First-principles data

| Formula | Space group | System | Method | Remark | Result |
|---|---|---|---|---|---|
| α-cristobalite SiO2(101) with 4.9 single silanols per nm² | - | reaction O-SiH3* + MeNH2 → O-SiH2(NHMe)* + H2 (co-reactant's ligand exchange; following O-H* + SiH3(NiPr2) → O-SiH3* + HNiPr2; the grafted Si is bonded to one O of the surface), 1.63 nm² cell | r²SCAN+rVV10 | - | ΔZPE (adsorbed reactants → transition state) -0.06 eV; zero-point correction to E_TS − E(separated reactants) 0.02 eV; ZPE correction to E_ads (before reaction) 0.08 eV; ZPE correction to the reaction energy from separated reactants to separated products -0.18 eV |
| Janus monolayer of SnS-type SnGeS2 with the GeS half above and the SnS half below | - | geometry optimization started from a polar phase | DFT-LDA | not checked against measurements | lattice constant along the armchair (AC) axis 4.078 angstrom; a_zigzag 3.830 angstrom; geometric thickness (between the outermost planes of atomic centers) 2.71 angstrom; cation off-centering along the armchair direction 0.307 angstrom; 2D polarisation P_∥ parallel to the layer 296 pC/m; electric potential of the vacuum above relative to the vacuum below -0.421 V |
| polar Pca2₁ phase of ZrO2 with 6.25 cat.% Er and compensating vacancies on 1.56% of O sites | - | biaxially strained (+2%) (001) film, single Zr30Er2O63 SQS, coherent polarization reversal by exchange of the polar and nonpolar spacer layers | DFT (r2SCAN) | the same calculation in r2SCAN+rVV10 missed its lab check; probably an upper bound; real films switch at far lower fields | ideal coercive field from the steepest point of the switching energy profile, forward 26.5 MV/cm; E_c,int from the path's maximum slope, backward direction 24.0 MV/cm |
| formation of Ga(CH3CH)(C2H5)2 and HBr from Ga(C2H5)3 and a free Br atom via gas-phase abstraction | - | - | ωB97M-V//ωB97X-D3(BJ) | - | Δ_rH(298 K) 32.9 kJ/mol; Gibbs free energy change for the reaction at 100 °C and 1 bar 20.0 kJ/mol; Gibbs free energy change for the reaction at 200 °C and 1 bar 16.2 kJ/mol; Gibbs free energy change for the reaction at 300 °C and 1 bar 12.4 kJ/mol; Gibbs free energy change for the reaction at 400 °C and 1 bar 8.5 kJ/mol |
| rhombohedral BaTiO3 | R3m | interstitial Mg | DFT (r2SCAN) | - | distance between Mg and its nearest neighbor O in the +2 charge state 1.92 angstrom |
| gaseous ReBr5 | - | name: rhenium pentabromide | binary-encounter-Bethe (BEB) theory on G0W0 levels//ωB97X-D3(BJ) | not checked against measurements | ionization rate constant K_iz for Maxwellian electrons at T_e = 2 eV 1.1e-15 m³/s; ionization rate constant K_iz for Maxwellian electrons at T_e = 3 eV 8.2e-15 m³/s; ionization rate constant K_iz for Maxwellian electrons at T_e = 5 eV 4.9e-14 m³/s; ionization rate constant K_iz for Maxwellian electrons at T_e = 10 eV 2.3e-13 m³/s |
| pristine titanium (0001) substrate | - | surface Ti atom (bonded to H and 9 Ti, and to O of the adsorbate; 0.1 Å above the adsorbate-free surface's top heavy atom) beside the adsorbed product of the step H2O → OH* + H* (H2O dissociates at a bond to H), at a coverage of 0.84/nm² | r²SCAN+rVV10 | the product may have lower forms | d_Ti-H 1.98 angstrom; Ti-Ti bond length (min) 2.80 angstrom; max. Ti-Ti bond distance 2.98 angstrom; Ti–O(ads) bond length 2.10 angstrom |
| intermediate of the gas-phase oxidative addition Ru(Me-amd)2(CO) + CH4 → RuH(Me-amd)2(CH3)(CO) | - | singlet, with both the old and the new bonds; Me-amd: N,N'-dimethylacetamidinate | PBE0-D3(BJ)//ωB97X-D3(BJ) | not checked against measurements | enthalpy at 298 K with respect to the infinitely separated reactants -5.2 kJ/mol |
| the aqueous cleavage of the Si-O bond of SiF3-OSiH3 (a cluster model of SiO2) by water (helped by HF) | - | 3 further explicit waters, etchant at 1 mol/L, associative path | DLPNO-CCSD(T)/CBS//B3LYP-D4 plus ωB97M-V/SMD solvation | this method missed its lab check; another of the molecules may react from a side branch more easily | Gibbs free energy barrier at 25 °C (largest rise from the reactants or any preceding minimum) 56.1 kJ/mol |
| regular O atom (as a self-trapping site) near the interface of amorphous HfO2 on amorphous SiO2 | - | z = 4.6 Å into a-HfO2 (z = 0 at interface 2), bonding neighbors: 2 Hf | hybrid DFT (HSE06) | one site in one model; a metastable level; the defect moves or rebonds away from this site; not converged with the cell's size; this method missed its lab check; includes rebonding | vertical charge transition level above the VBM of amorphous HfO2 (charge +2 → +1) 5.61 eV; mass-weighted distortion ΔQ (+2/+1) 12.6 amu^½ Å |
| indium gallium oxide (amorphous, 1 In per 5 Ga) | - | O atom (bonded to 1 In and 2 Ga; 2.64 Å from the defect) at an O vacancy with one H 2.8 Å away (charge -1; as H on metal; the missing O was bonded to 3 Ga; the metals nearest to the vacant site are Ga at 1.5 Å, Ga at 1.7 Å, Ga at 2.2 Å, Ga at 3.2 Å and Ga at 3.3 Å) | DFT (r2SCAN) | not checked against measurements; a learned potential made the glass; metals trap two of the electrons, and in HSE06 such forms are almost never as stable as charge +1; without the cell's charged background, about 0.2 eV higher per unit of positive charge; with the core hole its sign may differ | initial-state ΔBE(O 1s) vs. the O mean in the defect-free film 0.01 eV; change in the atom's initial-state O 1s binding energy on introducing the defect -0.27 eV |
| the reaction ZrBr4* + SiH3* → ZrBr3* + SiH3Br* on Si-terminated ZrSi2(021) (axes c < a < b) | - | - | optB88-vdW//rev-vdW-DF2 | the same calculation in rev-vdW-DF2 missed its lab check; the saddle is only one stage's, and another may be higher; a lower path, on which other bonds change too, may exist; the barrier may be too low, as DFT didn't follow the whole path; DFT didn't follow the whole path | activation energy relative to the separately adsorbed reactants 1.51 eV |
| monoclinic HfO2 | P21/c, #14 | Al-Al pair (Al_Hf–Al_Hf), global-minimum configuration found for each charge state | DFT (r2SCAN) | not checked against measurements | relaxation volume of the defect with charge 0 -8.1 Å3; biaxial strain coefficient of the formation energy, (001) plane, tensile strain positive, charge state q = 0 379 meV/%; ∂E_form/∂ε for [100] uniaxial loading with free lateral relaxation, tensile strain positive, charge 0 73 meV/% |
| aqueous conversion of [Fe(C3H4N2)2(H2O)4]²⁺ (octahedral, quintet, ligand bound by 2 ring N, protonated at ring N ×2) to [Fe(C3H4N2)2(H2O)3]²⁺ (trigonal bipyramidal, quintet, ligand bound by 2 ring N, protonated at ring N ×2) | - | balanced by liquid water; ligand, in any protonation state: imidazole | PBE0-D3(BJ)/SMD//B3LYP-D4 with no outer waters | not checked against measurements | standard ΔG at 25 °C 4.8 kJ/mol |
| pristine palladium (111) substrate | - | Hf atom (bonded to 4 Cl, and to 3 Pd of the surface) of intact adsorbed HfCl4, at a coverage of 0.95/nm² | RPBE ΔSCF on r²SCAN+rVV10 geometries | not checked against measurements; less sure for a transition metal in a compound | work-function-corrected Hf 4f7/2 binding energy shift vs. Hf with 4 bonded Cl neighbours in HfCl4 vapour (Φ of the adsorbate-free surface added) -3.25 eV |
| a-InGaZnO (In:Ga:Zn = 2:1:2) | - | O atom (bonded to 1 In, 1 Ga and 2 Zn; to 1 Ga and 2 Zn without the defect; 2.94 Å from the defect) at two interstitial H from a split H2 (charge 0; as one H on metal and a hydroxyl; the metals nearest to either H are Zn at 1.6 Å, In at 2.7 Å, In at 2.8 Å, Zn at 2.8 Å and In at 3.1 Å) | DFT (r2SCAN) | such values missed their lab check; a learned potential made the glass | ¹⁷O NMR quadrupolar coupling parameter C_Q -2.29 MHz; asymmetry η_Q of the quadrupole coupling tensor 0.57 |